Calculated properties

Calculations on the (131) surface of PrNiGe3 [Cmmm] (no spin) with r2SCAN meta-GGA yield a surface energy of 1.1 J/m².

Calculations on the (001) facet of magnesium tantalum nitride MgTaN<sub>2</sub> [I4<sub>1</sub>/amd] with r2SCAN meta-GGA yield a surface energy of 1.3 J/m².